Calculated properties

Formula, Space group, System, Functional, Remark, Result
"Hf0.5Zr0.5O2 (T phase, P42/nmc symmetry)", -, "epitaxial constraint: polar phase (111), biaxial strain -1%, orientation of lowest energy for this phase, 1 SQS, Hf16Zr16O64", r2SCAN+rVV10, -, mean atomic charge of Hf from Bader analysis 2.74 e; mean atomic charge of Zr from Bader analysis 2.70 e; mean atomic charge of O from Bader analysis -1.36 e
Rh_3 on clean MgO(100), -, lowest-energy non-flat-lying structure, r2SCAN+rVV10, -, "shortest intracluster Rh–Rh distance 2.32 Å; distance to the nearest surface O atom 2.09 Å; Bader net charge on the supported cluster (positive = electron-deficient) -0.38 e; net Hirshfeld spin moment of the cluster 2.7 μ_B; adhesion energy of the cluster to the support, without cluster relaxation energy (positive = attractive) 2.79 eV"
the reaction RuCl2(CO)2* → RuCl(CO)2* + Cl* on Ru/Si-terminated CsCl-type RuSi(110), -, -, rev-vdW-DF2, the saddle has no imaginary mode on a rigid slab, breaking Ru-Cl bond distance at the TS 4.84 Å; net charge on the adsorbate at the saddle point (Bader partitioning) -1.43 e; ZPE(TS) − ZPE(reactant state) -0.02 eV
amorphous Ga-Zn oxide (Ga:Zn = 5:1), -, "Ga atom (with a share of the trapped electrons; neighbours O at 1.94, 2.00 and 2.02 Å; nearest metal Zn at 2.40 Å; 3.71 Å from the defect) at interstitial H (charge -1; as a hydroxyl; nearest metals Ga at 2.4 Å, Ga at 2.6 Å, Ga at 2.6 Å, Ga at 2.8 Å and Zn at 2.8 Å)", LAK on r2SCAN geometries, "such values missed their lab check; a learned potential made the glass; it may ionize in a larger cell; metals trap two of the electrons, and in HSE06 such forms are almost never as stable as charge +1; includes a lasting rearrangement of the glass", ⁷¹Ga quadrupole coupling constant (C_Q) 38.5 MHz; EFG tensor asymmetry 0.26
zinc-blende gallium(III) arsenide, F-43m, "H in an interstitial position (H_i), atoms exchanged with reservoirs of the pure elements", hybrid DFT (HSE06), not checked against measurements, formation energy ΔE_f with the Fermi level at the center of the bandgap 1.43 eV; preferred defect charge q with the electron chemical potential at mid-gap 1 e; defect formation energy of the +1 charge state for E_F at the valence band edge 0.75 eV; defect formation energy of the -1 charge state for E_F at the valence band edge 2.56 eV
splitting of adsorbed MoO(OH) into adsorbed MoO2 and one hydrogen adatom on the silicon-terminated (10-11) plane of hexagonal MoSi2, -, -, optB88-vdW//rev-vdW-DF2, the same calculation in rev-vdW-DF2 missed its lab check, "E_TS − E_IS, with the adsorbed reactant as initial state 0.65 eV"
tetragonal (P42/nmc) Hf0.5Zr0.5O2 with Ce on 6.25% of the cation sites, -, "stress-free, one quasi-random Hf15Zr15Ce2O64 cell", HSE06 on r2SCAN+rVV10 geometries, not checked against measurements, "HOMO energy relative to the polar Pca2_1 phase, anion-aligned -0.19 eV; CBO with respect to the polar Pca21 phase, aligned at the anions 0.09 eV"
W self-diffusion along the Σ19 (116)[1-10] symmetric tilt grain boundary in bcc W, -, -, RPBE, the same calculation in r2SCAN missed its lab check, vacancy formation energy of W 1.20 eV; energy required to form a W self-interstitial 0.34 eV
gas-phase dissociation Mg(OH)(OtBu)⁻ → Mg(OH) + OtBu⁻, -, -, ωB97M-V//ωB97X-D3(BJ), not checked against measurements, dissociation energy D_0 2.68 eV
SiMeCl3 adsorbed on bare RuAl(110), -, "coverage 1.00 per nm², intact", vdW-DF2, "the same calculation in r2SCAN+rVV10 missed its lab check; at best metastable, as a reacted form is lower in r2SCAN+rVV10", "E_slab+ads − E_slab − E_ads,free -0.49 eV"
antiparallel bilayer of WSe2 in AbA CbC stacking, -, "stacking sequence read from the bottom up, capital letters denote anions", optB86b-vdW, not checked against measurements, valence band edge referenced to the upper vacuum level -5.247 eV; CBM energy referenced to the top-surface vacuum level -3.801 eV
amorphous In-Ga-Zn oxide (In:Ga:Zn = 2:2:1), -, "Ga atom (bonded to 5 O; 3.71 Å from the defect) at interstitial H (charge +1; as a hydroxyl; nearest metals Ga at 2.3 Å, Ga at 2.5 Å, Zn at 2.6 Å, In at 2.7 Å and Zn at 3.2 Å)", DFT (r2SCAN), "not checked against measurements; a learned potential made the glass; without the cell's charged background, about 0.2 eV higher per unit of positive charge; with the core hole its sign may differ", "Ga 1s binding energy shift without final-state effects, relative to the Ga average in the defect-free film -0.04 eV; initial-state ΔBE(Ga 1s) vs. the same atom without the defect 0.04 eV"
tantalum trialuminide, I4/mmm, "native Ta interstitial (Ta_i), Al3Ti-type structure", DFT-PBEsol, not checked against measurements; its lowest form is Ta on Al's site plus Al interstitial, "defect formation energy (effective), E_f^eff, for the on-stoichiometry crystal at 300 °C 5.27 eV; association energy (Ta on Al's site and Al interstitial, isolated defects minus complex) 0.11 eV"
"β-phase Si3N4(0001) with 6.0 nm⁻² OH and 6.0 nm⁻² NH, with 4.0 nm⁻² OH exchanged for Cl", -, simulation cell with a 1.50 nm² cross-section parallel to the surface, rev-vdW-DF2//r2SCAN+rVV10, the starting surface has a lower form, "shift of the vacuum level from the unmodified surface, relative to the potential deep in the slab -0.18 eV"
aqueous [HfF2(OH)2(H2O)2], -, "distorted octahedral, singlet", B3LYP-D4/C-PCM with no outer waters, -, Hf–F bond length 2.009 Å; Hf–OH distance 1.994 Å; Hf–OH₂ distance 2.337 Å
Ru(0001) fully covered with fcc-site H, -, "F atom (in CHF2; bonded to C; one of 2 alike) of reacted CF2 (turned into CHF2 (with H from the slab, on Ru)), surface coverage 0.99 nm⁻²", RPBE ΔSCF on r2SCAN+rVV10 geometries, not checked against measurements; other products may be lower, "chemical shift of the fluorine 1s binding energy relative to fluorine bonded to carbon in CF2 vapour, corrected by adding the work function of the adsorbate-free surface -4.87 eV"
gas-phase reaction HfCp2Cl2 + SiF(OH)(OSiH3)2 → Hf(OSiF(OSiH3)2)Cp2Cl + HCl, -, second reactant: a molecular model of a silanol beside a fluoride; surface modeled: silica, r2SCAN-D4//ωB97X-D3(BJ), not checked against measurements; the saddle lies below the separated products, "Δ‡H at 298 K (singlet PES, referenced to separated reactants) -6.1 kJ/mol"
zinc-blende indium(III) phosphide, -, "In-site Fe (FeIn), charge state 0, 5 unpaired spins, defect concentration 1e20 cm⁻³, at 300 K in the relaxation time approximation", PBEsol (partly with r2SCAN force constants) + T-matrix and Boltzmann transport, the same calculation in r2SCAN missed its lab check; leaves out scattering by the defect's spin or reorientation, phonon frequency at 50% thermal conductivity accumulation 1.2 THz; phonon mean-free-path threshold below which 50% of heat conduction occurs 530 nm
addition channel of the gas-phase WOCl4 + SiH4 reaction leading to WH(SiH3O)Cl4, -, -, PW6B95-D3(BJ)//ωB97X-D3(BJ), not checked against measurements, reaction enthalpy ΔH_r (298 K) 3.2 kJ/mol
F⁻-induced Si–Si bond scission in the silicon model cluster SiH(SiH3)2–SiH3 in water, -, "1 M etchant, +3 explicit H2O, direct reaction, no adduct formed", PBE0-D3(BJ)/SMD//B3LYP-D4, this method missed its lab check, "complexation free energy at 25 °C (reactant complex minus separated reactants) 36.9 kJ/mol; Gibbs energy of the first transition state relative to the separated reactants (Si-F forms, Si-O forms and Si-Si breaks, 25 °C) 129.6 kJ/mol; Gibbs free energy of the intermediate (bond cleaved, new group on the central atom) relative to the separated reactants at 25 °C 119.5 kJ/mol; TS2 free energy referenced to the free reactants (H-transfer step, T = 25 °C) 120.5 kJ/mol; ΔG(separated reactants → product complex) at 25 °C 13.7 kJ/mol"
nickel monosilicide, Pnma, "freestanding NW (wire axis ∥ [010], D = 0.43 nm), 4 atoms/cell, cell formula Ni2Si2", PBEsol on rescaled r2SCAN geometries, -, smeared DOS at E_F (Fermi level inside the gap) 0.0079 states/(eV atom)
3C-SiC crystal (F-43m) with 3.0×10²¹ aluminum atoms per cubic centimeter incorporated on 6.25% of its silicon sites, -, "neutral dopants in a periodic supercell, undoped r2SCAN lattice parameters, without SOC", TASK on r2SCAN geometries, the same calculation in HSE06 missed its lab check, optical effective mass of the valence-band holes 0.746 m₀; bare free-carrier plasmon energy 2.36 eV
"dimerized Si(100) (2×1) fully covered by NH2/H pairs, one per dimer, with the NH2 groups in line along one side of the row", -, "surface N atom (bonded to H and Si, and to Si of the adsorbate; donating an H bond to N; level with the adsorbate-free surface's top heavy atom) beside the adsorbed product of the step N-H* + SiMe3(NMe2) → N-SiMe3* + HNMe2, surface coverage 0.85 nm⁻²", r2SCAN ΔSCF on r2SCAN+rVV10 geometries, "its lab check passed, but had no case like this; the product may have lower forms", BE(N 1s) relative to E_vac of the surface prior to adsorption (single-line experimental calibration) 401.48 eV
monoclinic hafnium dioxide, P2_1/c, "Hf-site Fe (FeHf), charge -1, spin 5/2, about C1 symmetry, nucleus: O with 2 Hf at 2.02 to 2.03 Å and 1 Fe at 2.06 Å, 2.06 Å from the atom with the most spin", DD-PBE0 on HSE06 geometries, -, ¹⁷O hyperfine coupling (A_xx + A_yy + A_zz)/3 -11.1 MHz; anisotropic part b of the ¹⁷O hyperfine interaction (A∥ = a_iso + 2b) -3.67 MHz; nuclear quadrupole coupling constant of ¹⁷O -1.19 MHz; integrated spin magnetization in the atom's Voronoi volume 0.124 electrons